DFT results

With DFT (LDA), we obtain for CoGaGe in P4/nmm (remark: doubtful) a softest optical mode frequency at q = 0 (negative if unstable) of 112.3 cm⁻¹. Calculations on SrCaPb2Te4 in Imma, No. 74 (Imma chemical order, 62% hetero-pairs) with DFT-PBEsol yield a formation energy per atom of -1.00 eV per atom. Calculations on PuOs2Ge2 in I4/mmm, No. 139 with MGGAC yield a total magnetic moment per atom of 1.07 μB/atom. Calculations on MoPt3 in Pm-3m with DFT-HSE06 yield a volume of 15.3 A^3/atom. Calculations on Pd3Pb4 in R-3m with vdW-DF2 yield a formation energy per atom of -0.21 eV per atom. With PET-MAD-S 1.6 (machine-learned potential), we obtain for Pb4SnS3Se2 in I4/mmm, No. 139 an incompressibility of 52 GPa. Calculations on CaIr2Pb7 in I4/mmm, No. 139 with DFT-HSE06 yield a calculated band gap Eg of 0.00 eV. Calculations on Pb4GeS2Se3 in R-3m, No. 166 (biaxially strained by -0.5% in the (11-20) plane) with HISS yield a calculated band gap Eg of 0.77 eV. With DFT-r2SCAN, we obtain for HfTiZr4Si4 in P4/m (-2% biaxial strain in the (001) plane) an average DOS within approximately ±0.2 eV of the Fermi level of 0.860 states/eV per atom, an elastic strain energy of 13.39 meV/atom and a half-trace of the in-plane stress tensor (compression negative) of -5.898 GPa. With DFT-PBEsol, we obtain for ZnSe in P42/mnm, No. 136 (biaxially strained by -0.75% in the (100) plane) a me* of 0.11 m0. As measured, unstrained ZnSe (F-43m) has an electron mass of 0.14 m_e (298 K). With DFT-r2SCAN, we obtain for MnNi5Fe2 in I4/mmm, No. 139 an average DOS within approximately ±0.2 eV of the Fermi level of 0.507 states/eV per atom, a spin polarization near the Fermi level of -47.83 % and a largest atomic spin magnetic moment of 3.546 μ_B. With SevenNet-0 (machine-learned potential), we obtain for Ag3In4 in C2/m, No. 12 a G_VRH of 6.18 GPa, an E_VRH of 17.78 GPa and a Poisson's ratio (Voigt–Reuss–Hill average) of 0.439. With GFN1-xTB (tight binding), we obtain for In6N5As in P31m, No. 157 an elastic stiffness coefficient c44 of 18.91 GPa, a Poisson's ratio (Voigt–Reuss–Hill average) of 0.353, a Vickers hardness (empirical model) of 3.472 GPa, a vL (polycrystal) of 4.019 km s⁻¹, a vt (polycrystal) of 1.917 km s⁻¹ and a Debye temperature derived from elastic moduli of 243.0 K. Calculations on D019 WIr3 in P63/mmc, No. 194 (biaxially strained by +1.6% in the (11-20) plane) with DFT-r2SCAN yield an average DOS within approximately ±0.2 eV of the Fermi level of 0.540 states/eV per atom, an elastic strain energy of 17.44 meV/atom and a half-trace of the in-plane stress tensor (compression negative) of 11.73 GPa. Calculations on SNF3 in Pnma, No. 62 (under 2 GPa pressure) with r²SCAN+D3(BJ) yield a harmonic mean of the directional hole effective masses of 2.353 m0. With v2-sregTM, we obtain for UAu2Sn in R-3m, No. 166 (uniaxial strain ∥ [1-100]: +2.25%) an average DOS within approximately ±0.4 eV of the Fermi level of 0.706 states/eV per atom and a largest atomic spin magnetic moment of 2.421 μ_B. Calculations on Co2PtNiSi2 in P-4m2, No. 115 with DFT-r2SCAN yield a unit cell dimension a of 3.790 Å, a cell length c of 5.354 Å, a D_calc of 9.236 g/cm^3 and a mean NN distance of 2.307 Å. With PET-OMAD-S (machine-learned potential), we obtain for Cs2Cd2SbBi in P4mm, No. 99 a softest optical mode frequency at q = 0 (negative if unstable) of 32.29 cm⁻¹. Calculations on C10H7Bi3 in P-1, No. 2 (lattice fixed to that of C10H7Sb3) with B3LYP (remark: doubtful: the k-mesh, or the interpolation on it, may be too coarse) yield a calculated band gap Eg of 1.40 eV. Calculations on K2Au in P6/mmm with LAK yield a calculated band gap Eg of 0.00 eV. Calculations on Cd2Hg3Se2TeS2 in Pm, No. 6 with PET-OMAD-S+D3(BJ) (machine-learned potential) yield a formation energy per atom of -0.27 eV per atom. Calculations on CrCo3 in I4/mmm (+1% biaxial strain in the (001) plane, other dimensions held) with MEAM (force field) yield an elastic strain energy of 2.823 meV/atom and a half-trace of the in-plane stress tensor (compression negative) of 3.967 GPa. With DFT-HSE06, we obtain for TiZr8 in P6/mmm, No. 191 (remark: doubtful: it includes the strain energy of another functional's geometry) a formation energy per atom of 0.03 eV per atom. Calculations on Zr3Ru2Si4 in C2/m, No. 12 with DFT-PBEsol yield a calculated band gap Eg of 0.00 eV.